Simulation summary

Calculations on cyclo[C(CHC)CHCHCHCH]* + * → cyclo[C(CC)CHCHCHCH]* + H* on RuAl(110) (Al/Ru-terminated) with harmonic transition-state theory on rev-vdW-DF2 (remark: this method missed its lab check on barriers) yield a log10 k_f(200 °C) in s⁻¹ of 6.2, a log10 k_f(300 °C) in s⁻¹ of 7.4, a log10 k_f(400 °C) in s⁻¹ of 8.3 and a log10 of the reverse reaction rate per site in s⁻¹ at unit coverages and 300 °C of 7.2. Calculations on the reaction O-H* + InMe2(dmp) → O-InMe(dmp)* + CH4 (first ligand exchange; dmp = 3-dimethylaminopropyl) on amorphous InGaZnO4 with 6.9 OH per nm² (1.16 nm² cell) with r2SCAN+rVV10 (remark: one patch of a glass that a learned potential made) yield a TS bond length of the new H-C bond of 1.44 angstrom, a TS bond length of the new In-O bond of 2.93 angstrom, a saddle-point distance R(O···H) of the bond broken in the reaction of 1.20 angstrom, a saddle-point distance R(In···C) of the bond broken in the reaction of 2.45 angstrom and a saddle-point imaginary-mode frequency (lower bound) of 989 cm⁻¹. With ωB97M-V/SMD//B3LYP-D4, we obtain for the intermediate in the aqueous oxidation of the Ge-Sn bond of Ge(OH)3-SnH3 (a cluster model of GeSn) by peracetic acid (3 further explicit waters, etchant at 1 mol/L, multistep oxidation; at this point: adduct) a bond order (Wiberg) of the Ge–Sn linkage to the departing fragment of 0.86, an IAO-derived charge of the germanium center of 1.22 e and a q_IAO(leaving Sn) of 0.57 e. Calculations on a 5-layer stack of InSe in AbbA CaaC AbbA BccB CaaC stacking (sites lettered from the bottom, anions in capitals) with DFT (LDA) (remark: not checked against measurements) yield an in-plane lattice parameter a constrained to the monolayer value of 3.951 angstrom, a potential step ΔV (upper minus lower vacuum) of -19.1 mV and an out-of-plane polarization P_2D (positive upward) of -0.169 pC/m. With DFT-PBEsol, we obtain for the band of the scissor of NH2 bonded to Si (3 modes per cell) at the reacting site before the step N-H* + Ru(EtCp)(dmpd) → N-Ru(EtCp)* + Hdmpd (dmpd = 2,4-dimethylpentadienyl) on β-Si3N4(0001) with NH2 and NH coverages of 6.0 and 6.0 nm⁻² (1.5 nm² cell) (remark: not checked against measurements; rough, from few k-points) a total in-plane IR intensity per cell (both components added) of 24 km/mol. With DFT-r2SCAN, we obtain for rhenium diffusion by exchange with a vacancy in Mo2C (space group Pbcn) (on Mo's site, paired with a vacancy of Mo, axes a < c < b) (remark: not checked against measurements; activation energies built on it missed their lab check) a migration barrier within the (010) plane of 2.75 eV, an E_m (3D), upper bound of 3.21 eV and an E_saddle,max (solute hops) − E_min (solute–vacancy pair) of 2.75 eV. Calculations on SiGe (F-43m) with 6.25% of the Ge atoms replaced by Zn (1.5×10²¹ cm⁻³) (ordered alloy, periodic array of neutral dopants, at the undoped r2SCAN lattice, no spin-orbit coupling) with HSE06 on r2SCAN geometries (remark: not checked against measurements) yield a L-valley energy relative to the conduction band minimum in the undoped host of 0.426 eV and a dopant-induced change in the L-valley offset from the conduction band edge of 0.046 eV. Calculations on the band of the torsion of OH bonded to Si (one mode per cell) at the reacting site before the step O-Hf(OMe)3* → O-HfH(OMe)2* + H2C=O (earlier: Hf(OMe)4 monomer binds at O-H and loses OMe as MeOH) on (101)-oriented alpha-cristobalite SiO2 with 4.9 Q3 Si-OH surface sites per nm² (1.6 nm² cell) with DFT-PBEsol (remark: such values missed their lab check in r2SCAN+rVV10) yield a band position (harmonic approximation) of 766 cm⁻¹. With HSE06 ΔSCF on r2SCAN geometries, we obtain for In_Ga–Li_Ga in wurtzite GaN (space group P6_3mc) (charge -2, atom: N with 2 Ga at 1.87 Å, 1 Li at 2.00 Å and 1 In at 2.06 Å, 2.0 Å from the defect) (remark: such values missed their lab check) a N 1s core-electron binding energy shift (ΔCEBE) relative to the pristine lattice of -1.95 eV. With r2SCAN+rVV10//rev-vdW-DF2, we obtain for the reaction Rh(hfac)(CO)2(g) + 5/4 HCHO(g) → Rh(s) + 2 CF3CHO(g) + 1/2 C2H2(g) + 13/4 CO(g) + 1/4 H2(g) (hfac: hexafluoroacetylacetonate) (remark: this method missed its lab check, putting depositions too far uphill) an electronic energy change of the reaction, ΔE of 4.10 eV, a Gibbs free energy of reaction at 200 °C and 1 bar partial pressure of each gas of 0.86 eV, a Gibbs free energy of reaction at 300 °C and 1 bar partial pressure of each gas of 0.25 eV and a Gibbs free energy of reaction at 400 °C and 1 bar partial pressure of each gas of -0.35 eV. With LC-ωPBE-D3(BJ)/SMD//B3LYP-D4, we obtain for the aqueous cleavage of the Si-N bond of Si(OSi(OH)3)(OH)2-NHSiH3 (a cluster model of nitride with silica on it) by OH⁻ with N(CH3)4⁺ (3 further explicit waters, etchant at 1 mol/L, its parts already together, associative path) (remark: this method missed its lab check; in ωB97M-V/SMD it lies below a neighboring minimum, so is no barrier from that side) a Gibbs free energy change from the isolated reactants to transition state 3 (silicon–nitrogen bond scission) at 25 °C of 0.4 kJ mol⁻¹. With r2SCAN+rVV10, we obtain for NF3 adsorbed on chlorinated monoclinic HfO2(-111), with 2.3 terminal Cl and 6.9 bridging Cl per nm² (coverage 0.76 per nm², intact) a Bader charge on the adsorbate (net, positive for electron loss) of -0.01 e and an adsorption-induced change in vacuum level, ΔE_vac of 0.01 eV. With r2SCAN on r2SCAN+rVV10 geometries, we obtain for a surface O atom (bonded to H and Al, and to Al of the adsorbate; 0.5 Å below the adsorbate-free surface's top heavy atom) beside the adsorbed product of the step O-H* + AlMe3 → O-AlMe2* + CH4 on am-Al2O3 with a surface OH concentration of 7.2 per nm² (coverage 0.90 per nm²) (remark: one small patch, and a learned potential made the glass; the surface is metastable, as it has a lower form; the product may have lower forms) a Bader atomic charge q(O) in the electronic ground state of -1.51 e and a Bader charge of O with the core hole (hole charge included) of -0.88 e. With DFT-PBEsol, we obtain for perovskite BaZrO3 with 1 Bi for Ba and 1 K for Ba in 8 formula units (lowest arrangement found, stress-free, space group Pm, pseudocubic axes a ≤ b ≤ c, single domain at 0 K and fixed strain) (remark: the same calculation in r2SCAN+rVV10 missed its lab check; the cell is polar, so this may be a frozen ferroelectric's response) an isotropic average of the static dielectric tensor of 44.6, an a-axis static dielectric constant of 45.8, a b-axis static k value of 45.1 and a static dielectric constant along c of 42.8. Calculations on Zr_Al–N_i in wurtzite AlN (space group P6_3mc) (charge 0, Cs symmetry) with DFT-r2SCAN yield a N–N bond length at the defect of 1.481 angstrom and a total magnetic moment (spin contribution) of 0 μ_B. With DFT-PBEsol, we obtain for Pca2₁ ZrO2 with Al on 6.25% and Ta on 6.25% of the cation sites (clamped to the polar phase's (001) plane at -2% biaxial strain, in its own lowest orientation, one quasi-random Zr28Al2Ta2O64 cell) (remark: not checked against measurements) a pseudocubic short-axis length of 4.912 angstrom, an intermediate axis length of the pseudocubic unit cell of 5.152 angstrom and a longest pseudocubic lattice constant of 5.269 angstrom. Calculations on Pca2₁ HfO2 with 3.12% La on cation sites and 1.56% H on anion sites (stress-free, one quasi-random Hf31LaO63H cell, single domain, axis 1 the long one and 3 along the polarization as counted from fluorite) with DFT-PBEsol (remark: not checked against measurements) yield a stress-form piezoelectric constant (e33) of -1.36 C m⁻², a stress-form piezoelectric constant (e31) of -1.56 C m⁻², a stress-form piezoelectric constant (e32) of -1.38 C m⁻², a stress-form piezoelectric constant (e15) of -0.24 C m⁻² and a stress-form piezoelectric constant (e24) of 0.64 C m⁻². Calculations on interstitial oxygen near the interface between amorphous Al2O3 and the underlying amorphous SiO2 (0.9 Å into the amorphous Al2O3 from interface 2, bonded to 4 Al at charge +2, bonded to 4 Al at charge -2) with DFT-HSE06 (remark: one site in one model; a metastable level; the glass itself may hold the carrier; the defect moves or rebonds away from this site; not converged with the cell's size; an unsure charge correction; this method missed its lab check) yield a (+2/+1) charge transition level above the VBM of amorphous Al2O3 of 0.52 eV, an E_C − E_t (+2/+1, a-Al2O3) of 4.92 eV, a (+2/+1) charge transition level above the VBM of amorphous SiO2 of 1.01 eV and an E_C − E_t (+2/+1, a-SiO2) of 6.47 eV. Calculations on a Si dangling bond (backed by three Si, a centre of the Pb family) near the interface of SiO2 on strained Si0.75Ge0.25(110), lattice-matched in-plane to Si (0.7 Å into the Si0.75Ge0.25 from interface 2, total charge 0, reaction: Si-H + HF → Si-F + H2) with r2SCAN+rVV10 (remark: one path at one site in one model; an end point may not be fully relaxed; not checked against measurements) yield an energy barrier from the initial state to the transition state of 1.31 eV. With DFT-r2SCAN, we obtain for an In atom (bonded to 6 O; 2.71 Å from the defect) at interstitial H (charge +1; as a hydroxyl; nearest metals Ga at 2.5 Å, Ga at 2.6 Å, In at 2.7 Å, Ga at 3.2 Å and Ga at 3.4 Å) in amorphous oxide of In and Ga in the atomic ratio 1:5 (remark: not checked against measurements; a learned potential made the glass; includes a lasting rearrangement of the glass; without the cell's charged background, about 0.2 eV higher per unit of positive charge; with the core hole its sign may differ) a ΔE_B(In 1s, initial state) with respect to the pristine-film In average of 0.03 eV and an initial-state ΔBE(In 1s) vs. the same atom without the defect of 0.22 eV. Calculations on an extra Cl atom in amorphous W2C (in one cell, at the highest saddle of the easiest endless path, with nearby atoms W 2.26, W 2.32, W 2.36, W 2.43, C 2.58 Å away, without zero-point energy) with PBEsol on rescaled r2SCAN geometries (remark: not checked against measurements; the glass itself settled at a saddle, which makes this unsure; for H in metallic glasses such barriers are mostly above the measured ones; a learned potential made the glass) yield a per-atom permeation barrier relative to gaseous Cl2 of 5.47 eV. Calculations on a short-circuited Ir(110)/Hf0.5Zr0.5O2(001)/Ir(110) capacitor with a polar Pca2_1 film (8 cation planes thick, ordered alloy, fcc Ir strained to fit the film, abrupt single-domain model, polarization counted from cubic fluorite) with PBEsol on r2SCAN+rVV10 geometries (remark: not checked against measurements) yield an out-of-plane electric field in the film (negative when opposite to the polarization) of 2.0 MV/cm. Calculations on gaseous MoMe(CO)2 (name: dicarbonyl(methyl)molybdenum) with binary-encounter-Bethe (BEB) theory on G0W0 levels//ωB97X-D3(BJ) (remark: not checked against measurements) yield a total electron-impact ionization cross section at the peak of 16.6 Å² and an electron energy at the peak of the ionisation cross section of 76 eV. With harmonic transition-state theory on optB88-vdW//rev-vdW-DF2, we obtain for bond cleavage in WO2Cl2* forming WOCl2* + O* on Si-terminated tetragonal WSi2(112) after preadsorption of 12.1 O atoms nm⁻² (1.24 nm² cell) (remark: the same calculation in rev-vdW-DF2 missed its lab check on clean surfaces' barriers; the surface itself rearranges; the layer rearranges into a higher form than its reference, and a lower one may exist; an adsorbed state may be short-lived; it may split as it lands; the barrier may be far too high, as the path may not begin at the reactant's lowest pose; may include a further rebuilding of the surface; only an estimate, as no saddle converged; may be too fast, as any rise to the separated fragments isn't counted) a log10 k_f(200 °C) in s⁻¹ of 9.9, a log10 k_f(300 °C) in s⁻¹ of 10.4 and a log10 k_f(400 °C) in s⁻¹ of 10.7.